compound	space group	theory	quadrupole coupling size (Ga) [MHz]	highest NQR line (Ga) [MHz]	field gradient Vzz (O) [×10²¹ V/m²]	field gradient's asymmetry (O)	quadrupole coupling size (O) [MHz]	highest NQR line (O) [MHz]
tetragonal AgCd₂GaO₄ (silver cadmium gallium oxide)	I4̄2m, tetragonal	r²SCAN	1.72	0.859	-3.51	0.96	2.17	0.579